Formula	Space group	System	Functional	Remark	Result
CuAl	C2/m	tungsten replacing aluminum, Al 4i site having Cu as its 1NN at 2.43 Å, cell setting with β = 125°	RPBE	not checked against measurements	formation energy relative to that of W's most stable site (extreme Cu-rich limit, where a native defect costs no energy) 0.97 eV; formation energy relative to that of W's most stable site (extreme Al-rich limit, where a native defect costs no energy) 1.77 eV; formation energy relative to that of W's most stable site (chemical potentials midway between their two extremes) 1.37 eV
PtSi	Pnma	tungsten replacing silicon	DFT-PBEsol	not checked against measurements; the crystal distorts easily, so it may depend on the cell	formation energy relative to that of W's most stable site (extreme Pt-rich limit, where a native defect costs no energy) 2.28 eV; formation energy relative to that of W's most stable site (extreme Si-rich limit, where a native defect costs no energy) 4.20 eV; formation energy relative to that of W's most stable site (chemical potentials midway between their two extremes) 3.24 eV
TiSi2	Cmcm	tungsten replacing silicon, 4c Si position, closest atom Si at 2.38 Å	RPBE	not checked against measurements	formation energy relative to that of W's most stable site (extreme Ti-rich limit, where a native defect costs no energy) 0.00 eV; formation energy relative to that of W's most stable site (extreme Si-rich limit, where a native defect costs no energy) 3.01 eV; formation energy relative to that of W's most stable site (chemical potentials midway between their two extremes) 1.37 eV
MoSi2	I4/mmm	W on Mo's site	DFT-PBEsol	not checked against measurements	formation energy relative to that of W's most stable site (extreme Mo-rich limit, where a native defect costs no energy) 0.41 eV; formation energy relative to that of W's most stable site (extreme Si-rich limit, where a native defect costs no energy) 0.00 eV; formation energy relative to that of W's most stable site (chemical potentials midway between their two extremes) 0.00 eV
NiSi2	Fm-3m	interstitial W	DFT-r2SCAN	not checked against measurements; the real crystal may never be dilute in its defects	formation energy relative to that of W's most stable site (extreme Ni-rich limit, where a native defect costs no energy) 0.02 eV; formation energy relative to that of W's most stable site (extreme Si-rich limit, where a native defect costs no energy) 1.52 eV; formation energy relative to that of W's most stable site (chemical potentials midway between their two extremes) 0.77 eV
RuAl	Pm-3m	W on Ru's site	DFT-r2SCAN	not checked against measurements	formation energy relative to that of W's most stable site (extreme Ru-rich limit, where a native defect costs no energy) 3.10 eV; formation energy relative to that of W's most stable site (extreme Al-rich limit, where a native defect costs no energy) 1.20 eV; formation energy relative to that of W's most stable site (chemical potentials midway between their two extremes) 2.15 eV